Computed values

monoclinic TaNbCN (C2)
functional: BLYP
density of states within about 0.4 eV of the Fermi energy: 0.313 states/eV per atom

tetragonal La₂Ag₄Al₃Si (P4̄m2)
functional: r2SCAN meta-GGA
D_calc: 6.469 g/cm3
mean distance to the closest neighbouring atom: 2.752 Å
cell length a: 4.427 Å
lattice parameter c: 10.72 Å
mean first-shell distance at the Ag site: 2.609 Å

orthorhombic C₂N₂Te (Cmce)
functional: r2SCAN+D3(BJ)
computed smallest valence-to-conduction band gap at the same k-point: 3.365 eV

orthorhombic HfV₄Mo (Cmmm), keeping the TiV₄Mo lattice
functional: DFT (PBEsol)
density of states within about 0.2 eV of the Fermi energy: 1.197 states/eV per atom
polycrystalline shear modulus in the Voigt-Reuss-Hill approximation: 71.81 GPa
E_VRH: 194.8 GPa
Hill-averaged Poisson ratio: 0.357
longitudinal sound velocity vl (polycrystalline): 5.804 km/s
transverse elastic wave velocity in the polycrystal: 2.740 km/s

tetragonal HfAuGeSi (P4/nmm)
functional: HSE06 hybrid DFT
computed energy gap: 0.00 eV

triclinic C₈H₂₆Ga₂N₄ (P1̄)
functional: HSE06+D3
cell length a: 6.082 Å
lattice parameter b: 6.906 Å
lattice parameter c: 8.595 Å
D_calc: 1.569 g/cm3
mean distance to the closest neighbouring atom: 1.175 Å

rhombohedral Mg₂STe (R3m)
functional: DFT (PBEsol)
reciprocal of the direction-averaged inverse hole effective mass: 0.494 m_e

AgGaSe2 (P3m1)
functional: HSE06 hybrid DFT
computed smallest valence-to-conduction band gap at the same k-point: 1.136 eV
experiment: AgGaSe2 (chalcopyrite, I-42d): band gap = 1.8 eV (298 K, direct)

Hf5CrN6 (C2/m)
functional: DFT (PBEsol)
remark: not the ground state
average of the 6 shortest interatomic distances from the Hf site: 2.236 Å

Te2Se (P63mc), started as Cmc21
functional: RPA@r2SCAN
ΔE (vs. P63mc phase): 0.05 meV atom⁻¹

monoclinic CrPt₅ (Pm), -1.2% uniaxial strain parallel to [010]
functional: HSE06 hybrid DFT
total magnetic moment per atom: 0.00 μB per atom

L12 FePd₃, -0.8% uniaxial strain parallel to [110]
functional: HSE06 hybrid DFT
computed energy gap: 0.00 eV
experiment: unstrained FePd3 (Pm-3m): band gap = 0 eV (a metal, no gap)

rhombohedral SrPdBi₂O₆ (R3)
functional: r2SCAN meta-GGA
computed energy gap: 1.24 eV

tetragonal Nb₄Ni₃PtSi₈ (I4̄2m)
functional: r2SCAN meta-GGA
V/N: 14.1 A^3/atom

tetragonal CO₂ (carbon dioxide) (P4₂/mnm)
functional: RPA@r2SCAN
ΔE (vs. Pnma phase): -7.89 meV atom⁻¹

tetragonal Co₄AuSn₅ (P4/mmm)
functional: SevenNet-l3i5 (machine-learned potential)
lowest zone-centre optic mode frequency (negative when imaginary): -38.11 cm^-1

TlCaSbCl6 (P312)
functional: PET-OMat-S (machine-learned potential)
heat of formation: -1.62 eV atom⁻¹

orthorhombic Mg₃Pt₃Al₂ (Immm)
functional: MS1
density of states within about 0.2 eV of the Fermi energy: 0.281 states/eV per atom

orthorhombic MgCdZnHgTe₄ (Pmm2), -1% uniaxial strain parallel to [010]
functional: DFT (PBEsol)
V/N: 32.2 A^3/atom

RbTaP2O8 (C2/m), +1.5% uniaxial strain along [001], other dimensions held
functional: DFT (PBEsol)
computed energy gap: 3.41 eV

triclinic SeS (selenium monosulfide) (P1), at p = 6 GPa
functional: r2SCAN+D4
computed energy gap: 1.13 eV

Hg2CdSTe2 (I-4m2)
functional: DFT (PBEsol)
C44: 17.18 GPa
Hill-averaged Poisson ratio: 0.369
longitudinal sound velocity vl (polycrystalline): 3.003 km/s
transverse elastic wave velocity in the polycrystal: 1.369 km/s
θD^el: 145.8 K

InSc4N5 (I4/m), +1.5% biaxial strain in the (001) plane
functional: DFT (PBEsol)
computed energy gap: 0.92 eV

trigonal Hf₄SnS₃Se₇ (P3m1), -1.6% uniaxial strain parallel to [11̄00]
functional: PET-MAD-S 1.6+D3(BJ) (machine-learned potential)
V/N: 24.2 A^3/atom